[r2SCAN+rVV10] Si(100)-(2×1), with one H on each dimer atom, carrying the product of Si-H* + Ru(EtCp)(dmpd) → Si-Ru(EtCp)* + Hdmpd, reaction Ru(EtCp)* + H2 → RuH* + EtCpH, 1.18 nm² cell (remark: other bonds change too; the reference surface relaxed to a lower form): newly formed Ru-H bond length in the product = 1.56 Å